Computed values

indium phosphide, beryllium-on-indium substitution, charge state -1 / HSE06 / distance from Be to P (the 4 nearest P): 2.27 Å / stretching force constant between Be and P (the 4 nearest P): 2.7 eV/Å²